Simulation summary

According to HSE, Ca_Al-Ca_Al in sapphire (Al2O3) (charge -1, spin 1/2, about C1 symmetry, nucleus: O with 3 Al at 1.85 to 1.96 Å and 1 Ca at 2.40 Å, 2.2 Å from the atom with the most spin) has a site-projected net spin of p character (PAW sphere) of 0.364 electrons.